## Sr<sub>2</sub>CuReN<sub>4</sub> [P2<sub>1</sub>/m, monoclinic]
r2SCAN results
distance to the next valence band: 0.34 eV

## ScSnNbO<sub>6</sub> [P4<sub>2</sub>nm, tetragonal]
r2SCAN results
distance to the next valence band: 0.28 eV

## Ag<sub>4</sub>TiS<sub>4</sub> [I-42m, tetragonal]
r2SCAN results
distance to the next valence band: 0.19 eV

## ScGaO<sub>3</sub> [P6<sub>3</sub>cm, hexagonal]
r2SCAN results
distance to the next valence band: 0.00 eV